Simulation summary

Within DFT (r2SCAN), the (101) AcNiGe₂ surface [I4₁/amd, No. 141] (non-spin-polarized) is found to have a surface energy σ of 1.08 J/m². the boron-decorated Σ3(111) boundary of molybdenum was studied in VASP (PBEsol), where its separation work equals 5.03 J/m², its solute segregation energy ΔE_seg equals -2.72 eV per solute, its embrittling potency equals -0.891 eV per solute and its E_seg of the least bound solute equals -2.72 eV. Within VASP (PBEsol with hybrid band edges), ZnTe with 36% MgTe, doped with 10^18.5 cm⁻³ P, grown at 830 °C with anion share 0.67 and 10^−1 bar of hydrogen, annealed at 450 °C is found to have a common logarithm of the number of holes per cubic centimeter of 17.35 and a supersaturation (μ − μ_sat) of 0.178 eV. Ag2Sb2O7 [R-3m] was studied in DFT (r2SCAN), where its volume per atom equals 12.3 Å^3/atom. CsCaZrF₇ [Cmcm, No. 63] was studied in hybrid DFT (HSE06), where its computed E_gap equals 8.41 eV. Within TASK, Sr₂ZnBeF₈ [I4̄, No. 82] is found to have a computed E_gap of 8.81 eV. The (001) surface of Rh2O3 [Pbcn] was studied in DFT (r2SCAN), where its surface energy σ equals 1.89 J/m². Rh₂PbSi [Pmmn, No. 59] was studied in DFT (r2SCAN), where its ΔH_f equals -0.57 eV atom⁻¹. Within r²SCAN+rVV10, Th₂Ir [P6/mmm, No. 191] is found to have a magnetic moment per atom of 0.00 μB per atom. the (221) Ca₃Pb surface [Pm3̄m, No. 221] was studied in DFT (PBE), where its vacuum work function equals 2.60 eV. Be4GaAsTe4 [Imm2] was studied in r²SCAN+rVV10, where its magnetic moment per atom equals 0.00 μB per atom. Within DFT (PBE), LaYCoRu₃ [P3̄m1, No. 164] (non-spin-polarized) is found to have a volume per atom of 17.9 Å^3/atom. Within DFT (PBE), the (001) Sr₂La₇In₃N₃ surface [Cmmm, No. 65] is found to have a surface energy σ of 0.75 J/m². Within r²SCAN+rVV10, LaGeBr [R3̄m, No. 166] is found to have a volume per atom of 29.2 Å^3/atom. Within DFT (r2SCAN), BaCdZnO₃ [C2/m, No. 12] is found to have a volume per atom of 14.7 Å^3/atom. Within DFT (r2SCAN), Al₂₃O₂₇N₅ [R3m, No. 160] is found to have a ΔH_f of -2.95 eV atom⁻¹. Within r²SCAN+rVV10, LiBiOCl2 [P4/nmm] is found to have a volume per atom of 18.7 Å^3/atom. the (112) ZrVAs surface [I4/mmm, No. 139] was studied in r²SCAN+rVV10, where its surface energy σ equals 1.93 J/m². Within our DFT code (PBE), TiN on 2.1 nm HfO2 and 0.7 nm SiO2, cap plane with 2 Al and 1 Zr, oxygen plane with 3 vacant, contact plane with 4 vacant is found to have a V_GS(th) of 0.525 V, a log10(J_G) of -6.53 A/cm², a channel sheet carrier density of 2.32 10¹²/cm², an effective work function of 4.73 eV and a separation work of 7.10 J/m². Within r²SCAN+rVV10, the (001) ScInF₆ surface [P2/c, No. 13] (atoms: as cut, against: InP) is found to have an ionisation energy I at the semilocal level of 11.77 eV, a depth of the conduction band minimum below the vacuum level in semilocal DFT of 5.36 eV, a ΔE_c relative to InP without a hybrid functional of -1.04 eV, a hole injection barrier from InP without a hybrid functional of 6.38 eV and a limiting barrier height for carriers from InP without a hybrid functional of -1.04 eV. Within the study of doping limits (r²SCAN, against HSE06's band edges), ZnInF₃ [Pm3̄m, No. 221] is found to have a VBM-referenced Fermi energy at the hole-doping limit of 1.63 eV and an n-type pinning energy below the CBM of 1.80 eV. LiTa₃O₈ [C2/c, No. 15] was studied in DFT (r2SCAN), where its computed E_gap equals 3.93 eV. Within DFT (r2SCAN), B₂S₂O₉ [C2, No. 5] is found to have an electronic contribution to the dielectric constant from r2SCAN of 2.59. 3-fold coordinated V_O with a neighboring Sc atom in HfO₂ for Δμ(O) = −3 eV was studied in our DFT code (r²SCAN, Freysoldt) (remark: Fermi level 2 eV below the conduction edge), where its E^f equals 2.12 eV. Within r²SCAN+rVV10, against HSE06's band edges, tellurium at the iodine position (Te_I) in gamma-copper monoiodide [F4̄3m, No. 216] is found to have a depth of the impurity acceptor level above the top of the valence band of 0.36 eV and an ionization energy of the deepest defect level, measured from the nearer band edge of 0.36 eV. Within our DFT code (PBEsol), Si: silicon with 1 C added and 3 Si removed, in charge state −2, structure eca23d is found to have an energy relative to the starting structure of -0.38 eV. Within r²SCAN, with faces that a learned potential relaxed and DFT didn't, VW₆Mo₂As [P4/nmm, No. 129] is found to have an E_f (5 nm NP, from slabs relaxed by MLIP, not DFT) of 0.160 eV atom⁻¹. Within optB86b-vdW, PbPtF₆ [R3̄, No. 148] is found to have a calculated density of 8.08 g cm⁻³ and a ΔE vs. competing phases of -132 meV/atom. In experiments on PbPtF6 (BaGeF6 type, R-3m), the density is 7.98 g/cm³ (powder). PbBi₂O₆ [P3̄1m, No. 162] was studied in hybrid DFT (HSE06), where its computed lowest direct bandgap equals 1.88 eV. the (211) dihafnium silicide surface [I4/mcm, No. 140] was studied in DFT (r2SCAN), where its vacuum work function equals 4.16 eV. Within DFT (r2SCAN), Sb3O4Cl [P2/c] is found to have a volume per atom of 18.4 Å^3/atom. Within optB86b-vdW, TlSbF₈ [Cmmm, No. 65] is found to have a magnetic moment per atom of 0.00 μB per atom.